DFT results

Q: What does a learned potential (on structures that it relaxed and DFT didn't) give for Ca4Ta6O19 (space group I23) (ion: Cu, by: interstitial, directions: 1)?
A: The MLIP migration barrier of interstitial Cu along the lowest-energy path is 1.053 eV.

Task: estimate the a learned potential (on structures that it relaxed and DFT didn't) result for ordered In1.5Al0.5O3 (space group Ia-3) (ion: Cu, by: interstitial, directions: 1).
Answer: MLIP migration barrier of interstitial Cu along the lowest-energy path 0.827 eV

Q: What does a learned potential (on structures that it relaxed and DFT didn't) give for Zn2Mn2Nb2O9 (space group P-3c1) (ion: Cu, by: interstitial, directions: 1)?
A: The MLIP migration barrier of interstitial Cu along the lowest-energy path is 0.353 eV.